First-principles data

We ran B3LYP on InGa2P2Sb (Imm2) and found that its computed band gap is 0.7 eV.
When Mg<sub>3</sub>CuAg<sub>2</sub> (P4/mmm, No. 123) is calculated with HSE06, the computed band gap is 0.0 eV.
We ran LDA on La<sub>5</sub>LuIn<sub>2</sub>N<sub>2</sub> (I4/mmm, No. 139) and found that its computed band gap is 0.0 eV.
We ran LDA (VWN) on Cs<sub>2</sub>SnHgBr<sub>6</sub> (R-3, No. 148) (biaxially strained by +3.6% in the (0001) plane) and found that its computed band gap is 0.3 eV.
When YSbS<sub>4</sub> (P2/m, No. 10) is calculated with r2SCANh, the computed band gap is 0.6 eV.
We ran r2SCAN on V<sub>6</sub>Mo (R-3, No. 148) and found that its computed band gap is 0.0 eV.
We ran WC on ordered In<sub>0.25</sub>Al<sub>0.75</sub>N (Amm2, No. 38) (uniaxial [100] strain of -0.8%) and found that its computed band gap is 2.1 eV.
When MgGa<sub>2</sub> (P-62m, No. 189) is calculated with LDA, the computed band gap is 0.0 eV.
We ran HSE06 on Pd<sub>3</sub>Cu<sub>2</sub>Ge (Cmmm, No. 65) (uniaxial [010] strain of -3%) and found that its computed band gap is 0.0 eV.
We ran TASK on CdIn<sub>4</sub>P<sub>4</sub>S (R3m, No. 160) and found that its computed band gap is 1.6 eV.
When Ga<sub>6</sub>Se<sub>5</sub>S (P3m1, No. 156) (at p = 1.5 GPa) is calculated with GW (G₀W₀@HSE06), the computed band gap is 2.1 eV.
When Ag3AuCu2Sn2 (Amm2) is calculated with r2SCAN, the computed band gap is 0.0 eV.
When ScInPbCl<sub>6</sub> (P312, No. 149) (at the lattice parameters of ScInPbBr<sub>6</sub>) is calculated with HSE06, the computed band gap is 4.9 eV.
When InGa<sub>3</sub>P<sub>2</sub>Bi<sub>2</sub> (Pm, No. 6) is calculated with HSE03, the computed band gap is 0.0 eV.
We ran B3PW91 on thallium(I) hexafluorosilicate (Fm-3m, No. 225) (at the lattice parameters of Cs<sub>2</sub>SiF<sub>6</sub>) and found that its computed band gap is 6.9 eV.
We ran HSE06 on Ga<sub>6</sub>P<sub>3</sub>SbAs<sub>2</sub> (Cm, No. 8) and found that its computed band gap is 1.0 eV.
When MgNi3S4 (P-43m) (on the lattice of MnNi3S4) is calculated with PBEsol+DMFT, the computed band gap is 0.0 eV.
When In<sub>4</sub>Bi (P-3m1, No. 164) (uniaxial [1-100] strain of +0.8%) is calculated with HSE06, the computed band gap is 0.0 eV.
When CdGeN2 (I-4m2) is calculated with r2SCAN (remark: doubtful: the gap is so narrow that the bands may be crossed or inverted), the computed band gap is 0.1 eV.
When W<sub>2</sub>Ru<sub>3</sub>Cu<sub>3</sub> (Amm2, No. 38) is calculated with LDA, the computed band gap is 0.0 eV.
We ran HSE06 on Ta<sub>3</sub>W<sub>3</sub>N<sub>4</sub> (P4mm, No. 99) and found that its computed band gap is 0.0 eV.
When Lu<sub>2</sub>PdAg (P4/mmm, No. 123) is calculated with WC, the computed band gap is 0.0 eV.
We ran PBEsol on InAl2N3 (Imm2) (+3.6% biaxial strain in the (001) plane) and found that its computed band gap is 1.8 eV.
When In<sub>4</sub>BiSb<sub>2</sub>Se (I-42m, No. 121) (biaxially strained by +2% in the (100) plane) is calculated with r2SCAN+D4, the computed band gap is 0.0 eV.